Calculated properties

compound; symmetry; theory; mean Fe–neighbor distance (15 nearest neighbors) [Å]
Fe4CoNi3B4; Amm2; DFT-PBEsol; 2.448